First-principles data

Ba2ScAlO5 (space group Imma); GGA-PBEsol (remark: without LO-TO splitting); highest zone-center phonon 831 cm⁻¹
copper(I) sulfide (Cu2S) (space group Pn-3m); GGA-PBEsol (remark: without LO-TO splitting); highest zone-center phonon 448 cm⁻¹
bixbyite alumina (space group Ia-3); LC-ωPBE+SOC; lowest optical phonon at the zone centre (negative if imaginary) 251.3 cm⁻¹
1T-tantalum disulfide (space group P-3m1), (0001)-plane biaxial strain: -1.2%; GW (G0W0@PBEsol); calculated band gap 0.0 eV
ordered Mg0.5Cd0.25Zn0.25Se (space group Cm), (001)-plane biaxial strain: +1.6%; DD-r2SCANH; calculated band gap 3.2 eV
RuRh4Al5 (space group P4/mmm); r2SCAN+rVV10; volume 13 Å³ per atom
CdZn4S4Te (space group R3m); GGA-PBEsol; volume 22 Å³ per atom
L10 AuCu (space group P4/mmm), -1% uniaxial strain along [110]; EAM (force field); energy relative to the unstrained cell 0.258 meV/atom; uniaxial stress, positive in tension -0.564 GPa
ordered Cd0.5Hg0.25Zn0.25Se0.75S0.25 (space group Pmm2), (001)-plane biaxial strain: +1.2%; HSE (remark: without LO-TO splitting); highest zone-center phonon 264 cm⁻¹
Zn3AsBr3 (space group Pm); GGA-PBEsol (remark: doubtful); static dielectric constant 9
A15 niobium-tin, uniaxial strain ε = -1% along [111]; LDA; density of states within about 0.2 eV of the Fermi level 1.477 states/eV per atom
alpha-V2O5 (space group Pmmn), -1% biaxial strain in the (001) plane; HSE; calculated band gap 3.5 eV; vs experiment: unstrained V2O5 (Pmmn): band gap 2.34 eV
ordered SnS0.25Se0.25Te0.5 (space group R-3m); r²SCAN; formation energy -0.3 eV per atom
cobalt digermanide (CoGe2) (space group I4/mcm); r²SCAN; formation energy 0.1 eV per atom
Ag2ZnGeTe4 (space group I-4); PET-OMat-S (machine-learned potential) (remark: without LO-TO splitting); highest zone-center phonon 202 cm⁻¹
RuAl2 (space group I4/mmm), -2.25% uniaxial strain along [110]; r²SCAN; lowest optical phonon at the zone centre (negative if imaginary) 259.9 cm⁻¹
NbSe4 (space group P4/mcc); HSE; calculated band gap 0.0 eV
SrCu2O3 (space group Pmmn), -1% uniaxial strain along [001]; MACE-MPA-0 (machine-learned potential) (remark: without LO-TO splitting); highest zone-center phonon 560 cm⁻¹
WNi4 (space group I4/m), uniaxial strain ε = +2.4% along [110]; MEAM (force field); energy relative to the unstrained cell 3.297 meV/atom; uniaxial stress, positive in tension 3.328 GPa
BaC2N2Se2 (space group C2/c); r²SCAN; mean distance from the Ba site to its 4 nearest neighbours 2.855 Å
zirconium monosulfide (ZrS) (space group P-62m); GGA-PBEsol; formation energy -1.5 eV per atom
InVO4 (space group I41/a), on the lattice of ScVO4; HSE; calculated band gap 3.3 eV
TiHf2Ge6 (space group C222); HSE; formation energy -0.4 eV per atom
BaMgB2O5 (space group C2), (100)-plane biaxial strain: +1%; HSE; lowest optical phonon at the zone centre (negative if imaginary) 95.97 cm⁻¹